DFT results

Within r2SCAN+rVV10, a gain peak (mostly the O-H stretch of OH bonded to Hf and Si) in the infrared difference spectrum (after less before, reacting groups only, field normal to the surface, 20 cm-1 line width) of the step O-HfCl3* + H2O → O-HfCl2(OH)* + HCl (earlier: HfCl4 binds at O-H and loses Cl as HCl) on α-cristobalite SiO2(101) surface with 4.9 single silanol groups per nm² (1.6 nm² cell) (remark: such values missed their lab check in r2SCAN+rVV10; the product may have lower forms) is found to have a harmonic frequency of 3700 cm⁻¹. Within PBEsol, the band of the bend of SiH bonded to three Si (2 modes per cell) at the reacting site after the step O-H* + HfCl4 → O-HfCl3* + HCl on Si(100)-(2×1):H,OH (one of each per dimer, OH at the same end of every dimer in a row) (1.2 nm² cell) (remark: the product may have lower forms) is found to have a harmonic freq. (intensity-weighted avg.) of 576 cm⁻¹.